[DFT-r2SCAN] Cd4P6ICl (C2), biaxially strained by -0.8% in the (010) plane: hole mass (harmonic mean over directions) = 0.510 m_e, energy relative to the unstrained cell = 0.932 meV/atom, mean in-plane stress, positive in tension = -0.656 GPa
[DFT-PBE] 4H-SiC (P63mc), +1.6% biaxial strain in the (11-20) plane, other dimensions held: hole mass (harmonic mean over directions) = 0.704 m_e [expt.: unstrained SiC (4H, P63mc): hole mass = 1 m_e (300 K)]
[DFT-PBEsol] Sn4SiGe3N8 (P1): hole mass (harmonic mean over directions) = 0.653 m_e
[DFT-PBEsol] CdZnTe2 (P3m1): hole mass (harmonic mean over directions) = 0.200 m_e
[DFT (LDA)] GeSiN2O (Cc), biaxially strained by -3% in the (001) plane: hole mass (harmonic mean over directions) = 2.067 m_e
[DFT-PBE] Zn3SSeTe (P3m1): hole mass (harmonic mean over directions) = 0.209 m_e, shear modulus (Hill average) = 26.21 GPa, Young's modulus (Hill average) = 67.67 GPa, elastic constant C11 = 93.53 GPa, elastic constant C12 = 35.39 GPa
[DFT-PBEsol] double perovskite Cs2NaBiBr6: hole mass (harmonic mean over directions) = 1.841 m_e
[DFT-PBE] CdZn3O4 (Amm2), in the unit cell of MgZn3O4: hole mass (harmonic mean over directions) = 0.268 m_e
[DFT (LDA)] ZnY2Se4 (I-42m): hole mass (harmonic mean over directions) = 0.930 m_e
[PBE+D3(BJ)] MoSSe (Cm): hole mass (harmonic mean over directions) = 0.815 m_e
[DFT-r2SCAN] wurtzite aluminum nitride (P6_3mc): hole mass (harmonic mean over directions) = 0.705 m_e
[DFT-PBE] Ba2LaSbO6 (R-3), -2% biaxial strain in the (0001) plane (remark: doubtful): hole mass (harmonic mean over directions) = 7.040 m_e
[DFT (LDA)] WSTe (R3m), at 4 GPa: hole mass (harmonic mean over directions) = 0.702 m_e
[SCAN] rhombohedral barium titanate, ε_biax = +1.6% in the (10-10) plane, all other strains zero: hole mass (harmonic mean over directions) = 1.496 m_e
[PBEsol+D3] SrCaTe2 (P4/mmm): hole mass (harmonic mean over directions) = 0.298 m_e, shear modulus (Hill average) = 27.34 GPa, Young's modulus (Hill average) = 68.31 GPa, elastic constant C11 = 77.94 GPa, elastic constant C12 = 44.12 GPa
[DFT-PBE] BaCaTi2O6 (Imm2), +2% biaxial strain in the (100) plane: hole mass (harmonic mean over directions) = 1.367 m_e
[DFT-PBEsol] LiC (Immm), biaxially strained by -0.75% in the (100) plane: hole mass (harmonic mean over directions) = 1.782 m_e, energy relative to the unstrained cell = 0.559 meV/atom, mean in-plane stress, positive in tension = -1.064 GPa
[optB88-vdW] In4GaBN6 (Cm): hole mass (harmonic mean over directions) = 0.238 m_e
[DFT (LDA)] Sc2GaAlN4 (C2/m): hole mass (harmonic mean over directions) = 0.633 m_e
[DFT-PBE] Ruddlesden–Popper Li2SrTa2O7 (I4/mmm): hole mass (harmonic mean over directions) = 1.498 m_e
[DFT-PBEsol] GeSi5N8 (R-3m), at 9 GPa (remark: doubtful): hole mass (harmonic mean over directions) = 1.061 m_e
[DFT (LDA)] W3MoSe8 (P-6m2), uniaxial [11-20] strain of +3%, laterally clamped: hole mass (harmonic mean over directions) = 0.879 m_e
[DFT-PBEsol] wurtzite AlP (P63mc): hole mass (harmonic mean over directions) = 0.446 m_e, shear modulus (Hill average) = 44.30 GPa, Young's modulus (Hill average) = 113.6 GPa, elastic constant C11 = 152.1 GPa, elastic constant C12 = 60.94 GPa
[DFT-PBE] CaBaZr2O6 (P4mm) (remark: doubtful): hole mass (harmonic mean over directions) = 1.808 m_e
[SCAN] rhombohedral AlBiO3 (R3c): hole mass (harmonic mean over directions) = 1.562 m_e
[DFT-PBEsol] MgCdZn2O4 (Pm) (remark: doubtful): hole mass (harmonic mean over directions) = 1.089 m_e
[DFT-PBE] CdPbSeTe (Pmm2), in the unit cell of CdHgSeTe (remark: doubtful: the gap is so narrow that the bands may be inverted): hole mass (harmonic mean over directions) = 0.478 m_e
[DFT-r2SCAN] HfZrTi2O8 (C2/m), biaxially strained by +0.5% in the (100) plane: hole mass (harmonic mean over directions) = 1.951 m_e, energy relative to the unstrained cell = 0.528 meV/atom, mean in-plane stress, positive in tension = 1.632 GPa
[PBE+D3(BJ)] Hf3ZrS8 (C2/m): hole mass (harmonic mean over directions) = 0.648 m_e
[DFT-PBEsol] HfNiGe (F-43m): hole mass (harmonic mean over directions) = 0.531 m_e, shear modulus (Hill average) = 91.00 GPa, Young's modulus (Hill average) = 229.3 GPa, elastic constant C11 = 275.2 GPa, elastic constant C12 = 101.6 GPa
[DFT-PBEsol] Mg4SnGeSi2O12 (P1), biaxially strained by +2% in the (100) plane (remark: doubtful): hole mass (harmonic mean over directions) = 4.088 m_e
[RPBE] trigonal lithium hexafluorozirconate, ε_biax = +1% in the (0001) plane, all other strains zero (remark: doubtful): hole mass (harmonic mean over directions) = 2.267 m_e